First-principles data

We ran DFT-HSE06 on Na₂ZnSnSe₄ (I4̄2m) (I-42m order with 33% unlike pairs) and found that its calculated bandgap energy is 1.15 eV.